Within HSEsol, the (101) surface plane of CaIr<sub>2</sub>Zn<sub>4</sub> (I4/mmm) (12.3 Å thick film) (remark: doubtful: it includes the strain energy of another functional's geometry) is found to have a surface energy per unit area of 1.64 J/m2.
The (010) surface of Ta2VO6 (C2/m) (5.6 Å film) was studied in PBEsol, where its surface energy per unit area equals 1.09 J/m2.
The (110) surface of MgGeN2 (I-42d) (8.3 Å film) was studied in LDA, where its surface energy per unit area equals 2.13 J/m2.
The (001) surface plane of β-bismuth ferrite (10.7 Å thick film) was studied in LDA (remark: not the ground state; doubtful: it includes the strain energy of another functional's geometry), where its surface energy per unit area equals 1.29 J/m2.